First-principles data

Task: estimate the LAK + Landauer transport result for Sc at the Σ17 (410)[001] symmetric tilt grain boundary in fcc Cu (substituting for Cu, 1.26 solute atoms per nm²) (remark: the same calculation in r2SCAN missed its lab check on pure metals' clean boundaries; may not be converged).
Answer: segregation-induced change in GB specific resistance 0.075 fΩ m², specific resistance 0.208 fΩ m², average reflection probability R 19.1 % and specific Landauer conductance (per unit area) 0.9164 ×10¹⁵ S/m²

Q: What does LDA + Landauer transport give for Mn substituting for Ni at the Σ5 (210)[001] symmetric tilt grain boundary in CsCl-type NiAl (1.36 solute atoms per nm²) (remark: the same calculation in r2SCAN missed its lab check on pure metals' clean boundaries; what a magnetic solute adds depends strongly on the functional; may not be converged)?
A: The segregation-induced change in GB specific resistance is 0.142 fΩ m², the specific resistance is 0.916 fΩ m², the average reflection probability R is 48.4 % and the specific Landauer conductance (per unit area) is 0.5285 ×10¹⁵ S/m².